Simulation summary

the (11-20) ScLaSe₂ surface [R-3m, #166] (film 11.9 angstroms in thickness) was studied in r²SCAN, where its work function equals 2.6 eV.
the (001) IrTa surface [Pmma, #51] (film 9.6 angstroms in thickness) was studied in HSE12s, where its work function equals 4.2 eV.